Simulation summary

Compound & Space group & Case & Theory & Result \\
\hline
diamond-cubic Ge & Fd-3m & Cd on Ge's site & DD-RSH-CAM & nearest-neighbour Cd–Ge distance, charge state 0 2.49 Å; Δr(Cd) from the lattice site, q = 0 0.03 Å; nearest-neighbour Cd–Ge distance, charge state -1 2.49 Å; Δr(Cd) from the lattice site, q = -1 0.02 Å \\
zincblende GeSi & - & Cd on the Si site & DD-RSH-CAM & nearest-neighbour Cd–Ge distance, charge state +1 2.53 Å; Δr(Cd) from the lattice site, q = +1 0.02 Å; nearest-neighbour Cd–Ge distance, charge state 0 2.50 Å; Δr(Cd) from the lattice site, q = 0 0.00 Å; nearest-neighbour Cd–Ge distance, charge state -1 2.50 Å; Δr(Cd) from the lattice site, q = -1 0.00 Å \\